Calculations on ordered CsZn3.5Cd0.5PAs2 in Fmm2, orthorhombic with r²SCAN yield a mixing energy relative to CsZn4PAs2 and CsCd4PAs2 in the P4/mmm structure of 12.41 meV/atom.